Simulation summary

## cesium copper arsenide Cs$_{5}$CuAs$_{2}$ [R$\bar{3}$m, rhombohedral]
HSE12s results
computed direct gap E$_{g}$,dir: 1.837 eV
reciprocal of the direction-averaged inverse hole effective mass: 0.874 m₀

## Na4La2TcReN8 [C2]
DFT (PBEsol) results
onset energy of strong light absorption (abs. coeff. 10/μm): 2.079 eV
optical reflectivity at a wavelength of 589 nm: 30.28 %
refractive index n (λ = 589 nm): 3.361
extinction coefficient at 589 nm: 0.514
refractive index n (λ = 193 nm): 1.948
extinction coefficient at 193 nm: 1.716